Simulation summary

C1 F2 N2 Sr2 in P3̄m1, trigonal, (112̄0) surface, 10.0 Å thick film by DFT-r2SCAN -> E_vac − E_CBM 0.8 eV